DFT results

Compound, Symmetry, Case, Method, Remark, Result, experimental value
InCoFeTi, #216, -, AM05, -, ΔHf -0.20 eV atom⁻¹, -
C17H22B10, P-1, -, rVV10, doubtful, average electron effective mass 5.57 m_0, -
In₂Ta₃Te₆, #155, -, PBEsol, -, theoretical density 8.457 g/cm3; average nearest-neighbor distance 2.868 Å; a-axis length 6.357 Å; c lattice constant 25.89 Å; mean bond length between the Te site and its 3 nearest neighbours 2.778 Å, -
Ta3CrW2C3, P3m1, on the lattice of Ta3NbW2C3, WC, -, density of states within about 0.2 eV of the Fermi energy 0.435 states/eV per atom, -
Pb₃GeO₈, #3, (001)-plane biaxial strain: -4.5%, r²SCAN, -, a-axis length 4.641 Å; unit cell dimension b 5.584 Å; c lattice constant 5.547 Å; theoretical density 9.508 g/cm3; average nearest-neighbor distance 1.976 Å; shortest O–neighbor distance in the first coordination shell 1.853 Å, -
HfSnPt2Se8, P2/m, -0.75% biaxial strain in the (001) plane, r2SCAN+rVV10, -, a-axis length 6.342 Å; unit cell dimension b 3.734 Å; c lattice constant 11.99 Å; theoretical density 7.713 g/cm3; average nearest-neighbor distance 2.555 Å; shortest Sn–neighbor distance in the first coordination shell 2.640 Å, -
S, Pnnm, "+3% biaxial strain in the (001) plane, other dimensions held", r2SCAN+D3(BJ), -, average nearest-neighbor distance 2.052 Å; shortest S–neighbor distance in the first coordination shell 2.051 Å; longest S bond length in the first coordination shell 2.054 Å, -
Zr5As4, P63/mcm, on the lattice of Zr5Sb4, r²SCAN, -, density of states within about 0.4 eV of the Fermi energy 0.597 states/eV per atom, -
Pb₄MnNi₃La₂, #115, -, r²SCAN, not the ground state, magnetization M 0.42 μB/atom, -
Hg₂Mg₂SSe₃, #160, "ε_[11̄00] = +0.75%, uniaxial", HSE06, -, theoretical minimum direct band gap 0.918 eV; E_strained − E_unstrained -0.044 meV per atom; uniaxial stress (tension positive) 0.347 GPa, -
HfMg₂AsO₆, #146, -, PBEsol, -, volume per atom 10.9 Å³ per atom, -
SnMg₂Rh₂, #164, -, HSE06, -, elastic tensor component C44 35.41 GPa; Poisson's ratio (Voigt–Reuss–Hill average) 0.320; longitudinal sound velocity vl (polycrystalline) 4.905 km/s; shear sound speed (polycrystalline) 2.523 km/s; elastic-constant Debye temperature TD 319.6 K, -
wurtzite manganese telluride, -, (101̄0)-plane biaxial strain: -1%, PBEsol, not the ground state, c lattice constant 7.143 Å; theoretical density 4.989 g/cm3; average nearest-neighbor distance 2.701 Å; shortest Te–neighbor distance in the first coordination shell 2.701 Å; longest Te bond length in the first coordination shell 2.705 Å; lattice strain Δd/d0 of the (101̄0) planes 1.236 %, "unstrained MnTe (hexagonal, P63/mmc): density 6 g/cm³ (298 K); unstrained MnTe (wurtzite, P63mc): a = 4.48, c = 7.32 Å (298 K)"
Ni3PdSn3, Cm, -, LDA, -, density of states within about 0.2 eV of the Fermi energy 0.599 states/eV per atom, -
Cd₄S₂SeTe, #156, -, r²SCAN, -, average electron effective mass 0.11 m_0, -
TiSiC₂, #186, "ε_[112̄0] = -1.5%, uniaxial", r²SCAN, -, theoretical E_gap 1.34 eV, -
TlGaFe₆, #123, -, PET-OMat-S (machine-learned potential), without LO-TO splitting, top zone-centre optical mode 258 cm-1, -
SrCaAgMg, P21/m, -, HSE06, doubtful: it includes the strain energy of another functional's geometry, relative energy vs. Pm ordering -20.98 meV per atom, -
Cr5Rh, P4/mmm, -, optB86b-vdW, doubtful, density of states within about 0.2 eV of the Fermi energy 0.936 states/eV per atom; electron spin polarization in an energy window around EF 67.68 %; maximum local spin moment 1.936 Bohr magnetons, -
AuAg4, I4/m, -, r²SCAN, -, elastic tensor component C33 134.9 GPa; elastic tensor component C44 43.14 GPa; Poisson's ratio (Voigt–Reuss–Hill average) 0.377; longitudinal sound velocity vl (polycrystalline) 3.549 km/s; shear sound speed (polycrystalline) 1.576 km/s; elastic-constant Debye temperature TD 204.6 K, -
Bi2AsS2, C2/m, -, r²SCAN, -, ΔHf -0.28 eV atom⁻¹, -
CrGeAl2, I4/mmm, at 5 GPa, r²SCAN, -, magnetization M 0.00 μB/atom, -
Al₅CoPt₄, #123, applied [001]–[100] shear of +3%, PET-OMat-S (machine-learned potential), -, E_strained − E_unstrained 3.160 meV per atom; shear stress σs 2.384 GPa, -
silver gallium oxide, #156, -, PBEsol, -, theoretical E_gap 0.50 eV, "AgGaO2 (α, delafossite, R-3m): band gap 2.38 eV"